{"compound": "molybdenum atom in place of scandium at the Σ5 [001](310) symmetric tilt grain boundary in L12 Al₃Sc", "system": "one solute per 1.06 nm² of boundary area", "method": "RPBE", "remark": "not checked against measurements", "solute segregation energy to the energetically preferred site from a substitutional site in bulk Al₃Sc (negative if bound) [eV]": -0.67}